Computed values

Al₆Ga₄In₂As₃P₉ in P1 was studied in PET-OMAD-S (machine-learned potential), where its longitudinal wave speed cL in a polycrystal equals 5.774 km/s, its S-wave velocity of the polycrystalline material equals 3.191 km/s and its Debye temperature from elastic wave velocities equals 379.4 K.

ZnMg₂CdTe₄ in Pm was studied in DFT-PBEsol, where its longitudinal wave speed cL in a polycrystal equals 3.500 km/s, its S-wave velocity of the polycrystalline material equals 1.697 km/s and its Debye temperature from elastic wave velocities equals 178.6 K.

GaAlIn₂As₃Sb in Pm was studied in DFT (LDA), where its longitudinal wave speed cL in a polycrystal equals 4.390 km/s, its S-wave velocity of the polycrystalline material equals 2.407 km/s and its Debye temperature from elastic wave velocities equals 268.8 K.

Al₂GaInSb₂As₂ in Pm was studied in DFT-PBEsol, where its longitudinal wave speed cL in a polycrystal equals 4.467 km/s, its S-wave velocity of the polycrystalline material equals 2.481 km/s and its Debye temperature from elastic wave velocities equals 273.8 K.